Simulation summary

At the HSE06 level, N-site S in alpha-silicon nitride (P31c) (Wyckoff position 6c, coordinated by 3 Si at an average distance of 1.73 Å) shows a closest sulfur–silicon distance, charge state +1 of 2.11 angstrom, a magnitude of the S displacement from its lattice site for defect charge +1 of 0.50 angstrom, a closest sulfur–silicon distance, charge state -1 of 2.07 angstrom, a magnitude of the S displacement from its lattice site for defect charge -1 of 0.37 angstrom, a closest sulfur–silicon distance, charge state -3 of 2.23 angstrom and a magnitude of the S displacement from its lattice site for defect charge -3 of 1.94 angstrom.